DFT results

| crystal | system | theory | remark | molecular adsorption energy (negative if bound) [eV] |
|---|---|---|---|---|
| methylated amorphous SiO₂ with 2.8 Si-CH₃/nm² and 1.4 OH/nm² (model of SiOCH) | tris(tert-butoxy)(hydroxy)silane adsorbed on a full inhibitor layer of (dimethylamino)trimethylsilane (bound by SiMe3(NMe2) + H* → SiC3H9* + C2H7N; 0.7 per nm²), lateral cell area: 1.45 nm² | r2SCAN+rVV10 | not checked against measurements; one patch of a glass that a learned potential made; the slab may have a lower form | -0.94 |
| bare TiN(100) surface | MoO2Cl2 adsorbed on a full inhibitor layer of methanethiol (bound by MeSH → CH3S* + ½ H2; 6.2 per nm²), lateral cell area: 1.78 nm² | rev-vdW-DF2//r2SCAN+rVV10 | not checked against measurements; it binds more strongly between the inhibitors; its electronic state is in doubt | -0.47 |
| amorphous Al₂O₃ with 7.2×10¹⁴ OH/cm² | MoO2Cl2 adsorbed on a full inhibitor layer of pinacolborane (bound by HBpin + H* → BC6H12O2* + H2; 2.7 per nm²), lateral cell area: 1.11 nm² | HSE06-D3(BJ)//r2SCAN+rVV10 | not checked against measurements; one patch of a glass that a learned potential made; the slab has a lower form | -0.71 |
| bare W(110) | WOCl4 adsorbed on a full inhibitor layer of aniline (bound by aniline → C6H6N* + ½ H2; 2.7 per nm²), 1.48 nm² cell | r2SCAN+rVV10 | not checked against measurements; the adsorbed precursor is ionized, so this holds only at about one per cell | -2.01 |
| clean Cu(110) | HfCl4 adsorbed on a full inhibitor layer of (dimethylamino)trimethylsilane (bound by SiMe3(NMe2) → SiC5H14N* + ½ H2; 1.9 per nm²), less one molecule per cell,, lateral cell area: 1.08 nm² | r2SCAN+rVV10 | not checked against measurements; the inhibitors move aside, over an unknown barrier | -2.66 |
| pristine cubic TaN(100), distorted | tetrakis(dimethylamido)hafnium adsorbed on a full inhibitor layer of ethanol (bound by EtOH → C2H5O* + ½ H2; 7.8 per nm²), lateral cell area: 1.54 nm² | r2SCAN+rVV10 | not checked against measurements; its electronic state is in doubt; the ideal slab's distortion is peculiar to this cell | -0.58 |
| clean Ru(0001) | HfCl4 adsorbed on a full inhibitor layer of benzenethiol (bound by PhSH → C6H5S* + ½ H2; 1.9 per nm²), less one molecule per cell,, lateral cell area: 1.57 nm² | rev-vdW-DF2//r2SCAN+rVV10 | not checked against measurements | -2.53 |
| amorphous HfO₂ with 6.7×10¹⁴ OH/cm² | tetraisopropoxohafnium adsorbed on a full inhibitor layer of aniline (bound by aniline + OH* → C6H6N* + H2O; 4.2 per nm²), lateral cell area: 1.19 nm² | optB88-vdW//r2SCAN+rVV10 | not checked against measurements; crowded by its periodic images; one patch of a glass that a learned potential made | -1.39 |
| a-Si₃N₄ with 4.3 NH₂/nm² and 4.3 NH/nm² | bis(ethylcyclopentadienyl)ruthenium adsorbed on a full inhibitor layer of octylphosphonic acid (bound by OctPO3H2 + NH2* → PC8H18O3* + NH3; 4.3 per nm²), lateral cell area: 1.16 nm² | r2SCAN+rVV10 | not checked against measurements; one patch of a glass that a learned potential made; the slab has a lower form | -0.62 |
| amorphous WO₃ surface bearing 4.1 OH groups per square nanometer, a model of the native oxide on W metal | MoCl5 adsorbed on a full inhibitor layer of trimethoxy(propyl)silane (bound by Si(nPr)(OMe)3 + H* → SiC5H13O2* + CH4O; 2.0 per nm²), less one molecule per cell,, lateral cell area: 1.46 nm² | r2SCAN+rVV10 | not checked against measurements; one patch of a glass that a learned potential made | -0.95 |
| hydroxylated monoclinic ZrO₂(1̄11) (4.5 bridging OH per nm²) bearing the product of O-H* + MoOF₄ → O-MoOF₃* + HF | H2 adsorbed, lateral cell area: 1.33 nm² | HSE06-D3(BJ)//r2SCAN+rVV10 | not checked against measurements; includes a rearrangement of the surface | -0.17 |
| disordered RuO2 layer on Ru(0001), with 3.8 OH per nm² (a model of ruthenium's native oxide) | tetrakis(dimethylamido)hafnium adsorbed on a full inhibitor layer of aniline (bound by aniline + OH* → C6H6N* + H2O; 3.8 per nm²), 1.57 nm² cell | r2SCAN+rVV10 | not checked against measurements; one patch of a glass that a learned potential made | -0.69 |
| H/Si(110) (1 H on each first-layer Si) | Mo(CO)6 adsorbed, lateral cell area: 1.25 nm² | HSE06-D3(BJ)//r2SCAN+rVV10 | not checked against measurements | -0.42 |
| clean (001) surface of C54-type TiSi₂ | tetrakis(dimethylamido)hafnium adsorbed on a full inhibitor layer of (dimethylamino)trimethylsilane (bound by SiMe3(NMe2) → SiC3H9* + C2H6N*; 1.3 per nm²), less one molecule per cell,, lateral cell area: 1.57 nm² | rev-vdW-DF2//r2SCAN+rVV10 | not checked against measurements; includes a rearrangement of the surface; the slab has a lower form | -2.94 |
| clean Mo(110) | MoO2Cl2 adsorbed on a full inhibitor layer of butanethiol (bound by BuSH → C4H9S* + ½ H2; 5.9 per nm²), less one molecule per cell,, lateral cell area: 1.54 nm² | rev-vdW-DF2//r2SCAN+rVV10 | not checked against measurements; it binds more strongly between the inhibitors; the adsorbed precursor is ionized, so this holds only at about one per cell | -0.75 |
| clean NiSi(010) (Pnma setting, b the shortest axis) | MoCl5 adsorbed on a full inhibitor layer of (dimethylamino)trimethylsilane (bound by SiMe3(NMe2) → SiC5H14N* + ½ H2; 0.9 per nm²), lateral cell area: 1.13 nm² | rev-vdW-DF2//r2SCAN+rVV10 | not checked against measurements; includes a rearrangement of the surface; the slab has a lower form | -3.36 |